Simulation summary

compound  space group  functional  result
Cs7Pb2Bi3Sb6  R3m  r2SCAN+rVV10  volume 39.9 Å³/atom
MnIrAs  Pnma  r2SCAN  net moment 1.33 μB/atom
SnPtBr₆  R3  r2SCAN+rVV10  net moment 0.00 μB/atom
NiU  P6₃/mmc  r2SCAN  volume 17.6 Å³/atom